Simulation summary

| Crystal | Space group | System | Theory | Result |
|---|---|---|---|---|
| ordered Ge0.25Si0.75O2 | Cmmm, #65 | neutral Ge_Si (site 1 of 2), 48-atom cell, from the pure elements | r2SCAN | formation enthalpy 3.35 eV |
| BeCo2Si | Fm-3m | (110) surface, 9.4 Å film | LDA | workfunction 5.39 eV |